MgOsB2 (space group Pnma) was studied in r²SCAN, where its shear modulus equals 103 GPa and its Young's modulus equals 266 GPa.